Compound	Space group	Method	V/N [Å³/atom]
ordered Cd<sub>0.4</sub>Zn<sub>0.6</sub>S<sub>0.8</sub>Se<sub>0.2</sub>	R3m	r2SCAN	22.5
BaFe<sub>2</sub>PAs	I4mm	PBE	19.2